Simulation summary

* C₇H₅FO₂ (P2₁/c): r²SCAN+rVV10 Vzz at the F nucleus 26.9 ×10²¹ V/m², (Vxx − Vyy)/Vzz at the F site 0.21
* LiAgPbBr₄ (Imma): r²SCAN+rVV10 mh* (∥ b) 1.9 m0, hole effective mass along [001] 2.4 m0, hole effective mass along the a axis 5.8 m0
* YIrPtSi₂ (P4/nmm): DFT (r2SCAN) formation energy -1.20 eV/atom
* LaMn₂C₂ (Fddd): DFT (r2SCAN) mean net atomic charge of La from Bader analysis 1.45 e, mean net atomic charge of Mn from Bader analysis 0.83 e, mean net atomic charge of C from Bader analysis -1.56 e
* V₄InAl (P4/mmm): DFT (r2SCAN) interband contribution to ε2 at 0.5 eV 16, interband contribution to ε2 at 0.75 eV 21, interband contribution to ε2 at 1 eV 14, interband contribution to ε2 at 1.25 eV 24, interband contribution to ε2 at 1.5 eV 31, interband contribution to ε2 at 2 eV 25
* CuAlGeS4 (I-4): DFT (r2SCAN) r2SCAN band gap without spin-orbit coupling 2.06 eV
* Zn₂SiTe₄ (I4̄2m): r²SCAN+rVV10 effective mass of electrons 0.59 m0
* Nb₃N₂ (R3̄c): DFT (r2SCAN) absorption cross section per particle volume (C_abs/V) for a small sphere immersed in water, 400 to 700 nm 13 μm²/μm³, absorption cross section per particle volume (C_abs/V) for a small sphere immersed in water, 700 to 1350 nm 4.0 μm²/μm³
* Ti₆Co₅Pt (Immm): DFT (r2SCAN) (remark: metallic, and in good metals electrons carry most of the heat) K/μ 2.05, longitudinal speed of sound 5.99 km/s, transverse acoustic velocity 3.25 km/s, mean sound speed 3.63 km/s, Debye temperature 451 K, minimum lattice thermal conductivity 1.2 W m⁻¹ K⁻¹
* NaNi₂CoF₈ (Cmmm): r²SCAN+U electron effective mass me* along the b direction 3.4 m0, effective mass of electrons along the crystallographic a axis 4.9 m0
* V₂FeNi₉ (P4/mmm): DFT (r2SCAN) interband contribution to ε2 at 0.5 eV 56, interband contribution to ε2 at 0.75 eV 53, interband contribution to ε2 at 1 eV 57, interband contribution to ε2 at 1.25 eV 64, interband contribution to ε2 at 1.5 eV 56, interband contribution to ε2 at 2 eV 45
* Sr3Au4 (R-3): DFT (r2SCAN) reflectance at a wavelength of 450 nm 46 %, reflectance at a wavelength of 550 nm 45 %, reflectance at a wavelength of 633 nm 46 %, reflectance at a wavelength of 650 nm 46 %
* Y₂Cu₃Au (Imm2): DFT (r2SCAN) interband contribution to ε2 at 0.5 eV 138, interband contribution to ε2 at 0.75 eV 68, interband contribution to ε2 at 1 eV 31, interband contribution to ε2 at 1.25 eV 18, interband contribution to ε2 at 1.5 eV 20, interband contribution to ε2 at 2 eV 12
* C₄H₈N₂O₆U (C2/c): r²SCAN+rVV10 shear modulus 10.9 GPa, tensile modulus 27.9 GPa, Poisson ratio (ν) 0.29, ρ 3.41 g/cm^3, bulk modulus B 16.3 GPa, elastic anisotropy index Aᵁ 4.6
* TiFe₆Ga₆ (Immm): DFT (r2SCAN) mean net atomic charge of Ti from Bader analysis 1.34 e, mean net atomic charge of Fe from Bader analysis -0.06 e, mean net atomic charge of Ga from Bader analysis -0.17 e
* RbCdNiCl₆ (C2): r²SCAN+U+rVV10 electron occupation of the 4p subshell per rubidium atom 6.0, barycentre of the filled part of the Rb 4p band referenced to the valence band edge Ev -8.58 eV, electron occupation of the 4d subshell per cadmium atom 10, barycentre of the filled part of the Cd 4d band referenced to the valence band edge Ev -6.42 eV, electron occupation of the 3d subshell per nickel atom 8.2, barycentre of the filled part of the Ni 3d band referenced to the valence band edge Ev -3.24 eV
* CaCuSeF (P4/nmm): DFT (r2SCAN) electron occupation of the 3d subshell per copper atom 9.8, barycentre of the filled part of the Cu 3d band referenced to the valence band edge Ev -2.07 eV, electron occupation of the 4p subshell per selenium atom 5.2, barycentre of the filled part of the Se 4p band referenced to the valence band edge Ev -3.59 eV, electron occupation of the 2p subshell per fluorine atom 5.8, barycentre of the filled part of the F 2p band referenced to the valence band edge Ev -6.50 eV
* TmFe₄B (P6/mmm): DFT (r2SCAN) unscreened Drude plasma frequency ħω_p 3.43 eV, smallest principal value of unscreened ħω_p 2.77 eV, energy of the lowest-lying plasmon 9.30 eV, plasmonic quality factor −ε1/ε2 at 633 nm 0.14, αs (opaque sample) 40 %, luminous transmittance T_lum for a 10 nm thin film 22 %
* C₃S₈ (P1̄): r²SCAN+rVV10 shifted to the HSE06 gap n (λ = 589 nm, E at 16° to a) 2.11, refractive index at 589 nm nearly normal to the ab plane 2.53, refractive index for 589 nm light polarised at an angle of 15° to the b-axis 2.92
* AlB2-type MoB₂: DFT (r2SCAN) colour parameter L* 90, a* -2, CIELAB yellow-blue coordinate b* 5, CIELAB chroma C* 5
* alluaudite-type Na₂MnFe₂(PO₄)₃: r²SCAN+U shifted to the HSE06 gap theoretical E_onset − Eg 0.00 eV, direct absorption onset at α = 10 μm⁻¹ 1.10 eV, direct absorption coefficient at 589 nm 0.58 per μm, limiting efficiency of a 0.5-micrometre-thick solar cell based on the direct absorption spectrum 12.9 %
* Li₂SrGeO₄ (P3₁21): DFT (r2SCAN) mean Bader atomic volume of lithium 3.0 Å³, mean Bader atomic volume of strontium 16.7 Å³, mean Bader atomic volume of germanium 8.1 Å³, mean Bader atomic volume of oxygen 16.2 Å³
* Th₇Ni₃ (P6₃mc): DFT (r2SCAN) electron occupation of the 6d subshell per thorium atom 2.9, Th 6d-band center vs. EF (occupied states) -1.82 eV, electron occupation of the 5f subshell per thorium atom 0.5, Th 5f-band center vs. EF (occupied states) -1.31 eV, electron occupation of the 3d subshell per nickel atom 8.7, Ni 3d-band center vs. EF (occupied states) -2.48 eV
* KCu(HSeO₃)₂Br (P2/c): DFT (r2SCAN) mh* (∥ b) 0.63 m0